At the GGA-PBE level, a ZrSiS(100) slab (space group P4/nmm) (film thickness 8.8 Å) shows an E_vac − EF of 4.6 eV.